Calculated properties

| formula | symmetry | theory | mean electron effective mass [m_e] |
|---|---|---|---|
| Cu2ZnBr4 | P-42m | PBEsol | 0.23 |
| BaSr2Lu2O5Te | I4mm | PBEsol | 0.43 |